Simulation summary

ωB97M-V/SMD//B3LYP-D4 gives the second transition state (TS2) in the mechanism by which HF cleaves the Ti–O bond of Ti(OH)3-OTi(OH)3 (a cluster representing TiO2) in water (4 further explicit waters, etchant at 1 mol/L, a path on which the metal first binds the new group; at this point: Ti-O breaks) a Wiberg bond order between the central Ti and the leaving O of 0.06, an IAO charge on the central Ti atom of 1.43 e and an IAO charge on the leaving O of -0.70 e.
ωB97M-V/SMD//B3LYP-D4 gives TS-1 of the aqueous Ti–N bond cleavage of Ti(OH)3–NHTi(OH)3 (cluster representing an oxidised TiN_x surface) by H2SO4 (3 further explicit waters, etchant at 1 mol/L, its parts already together, a path on which the metal first binds the new group; at this point: Ti-O forms) a bond order (Wiberg) of the nascent Ti–O bond of 0.04.
ωB97M-V/SMD//B3LYP-D4 predicts that the second transition state in the aqueous cleavage of the Ti-O bond of Ti(OSiH3)2(OH)-OSiH3 (a cluster model of a silicate of Ti) by HCl (3 further explicit waters, etchant at 1 mol/L, its parts already together, a path on which the metal first binds the new group; at this point: Ti-O breaks) has a Wiberg bond order between the central Ti and the leaving O of 0.03, an IAO charge on the central Ti atom of 1.43 e and an IAO charge on the leaving O of -0.89 e.
ωB97M-V/SMD//B3LYP-D4 gives the third transition state (TS3) in the mechanism by which H3PO4 breaks the Ti–O bond of Ti(OH)F2-OTi(OH)3 (a cluster representing TiO2) in water (3 further explicit waters, etchant at 1 mol/L, a path on which the metal first binds the new group; at this point: 2 H transfers) a Wiberg bond order between the central Ti and the leaving O of 0.95, an IAO charge on the central Ti atom of 1.56 e and an IAO charge on the leaving O of -0.75 e.
ωB97M-V/SMD//B3LYP-D4 predicts that the first saddle point along the Ti–O bond-breaking path for Ti(OH)F2-OTi(OH)3 (TiO2 cluster model) + HF + H3O⁺ in water (3 further explicit waters, etchant at 1 mol/L, its parts already together, a path on which the metal first binds the new group; at this point: Ti-F forms and H transfer) has a Wiberg bond order between the central Ti and the leaving O of 0.91, an IAO charge on the central Ti atom of 1.58 e, an IAO charge on the leaving O of -0.66 e and a bond order (Wiberg) of the nascent Ti–F bond of 0.03.